Task: estimate the hybrid DFT (HSE06) result for Mg2Cd2STe3 (Cm).
Answer: volume 31.6 Å³/atom

Task: estimate the DFT (r2SCAN) result for the neutral P vacancy in GaBNP (Pmc2_1) (32-atom cell, from the pure elements).
Answer: ΔE_f 3.17 eV

Task: estimate the MGGAC result for a (100)-oriented surface of sodium peroxide (Immm) (12.5 Å film).
Answer: ionization potential (IP) 3.44 eV

Q: What does DFT (r2SCAN) give for the neutral Mg vacancy (site 3 of 4) in Mg7CuO8 (P4/mmm) (32-atom cell) (remark: doubtful: a missing or small moment may come from starting with too little spin, or none)?
A: The N(E) within ~0.4 eV of E_F is 0.178 states/eV per atom.

Task: estimate the hybrid DFT (HSE06) result for a (101)-oriented surface of Zr4CuAs (P4/mcc) (8.3 Å film).
Answer: calculated bandgap 0.00 eV

Q: What does hybrid DFT (HSE06) give for the neutral In vacancy in ordered In0.2Al0.8N (Imm2) (50-atom cell, from the pure elements)?
A: The ΔE_f is 5.87 eV.

Q: What does SG4 give for neutral W on the Mo site (next to 3 S and 3 Te) in WMo2S5Te (P3m1) (36-atom cell, from the pure elements) (remark: doubtful: it includes the strain energy of another functional's geometry)?
A: The ΔE_f is 0.41 eV.

Q: What does MS-PBEl give for a 2D form of Te2As2S (R-3m) (3 layers)?
A: The electron band mass is 0.08 m₀.

Task: estimate the M08-HX result for B4PAsBiSb (Pm).
Answer: calculated bandgap 2.80 eV

Q: What does DFT (PBEsol) give for the (10-11) surface of Au6Cu7 (R-3m) (8.4 Å film)?
A: The N(E) within ~0.2 eV of E_F is 0.326 states/eV per atom.

Q: What does DFT (r2SCAN) give for Sb at the Ge position in Zr4Ni7Ge6 (Im-3m) (1 in 12)?
A: The substitution energy is 0.58 eV.

Task: estimate the r2SCAN+SOC result for cabriite (Pd2CuSn).
Answer: N(E) within ~0.4 eV of E_F 0.439 states/eV per atom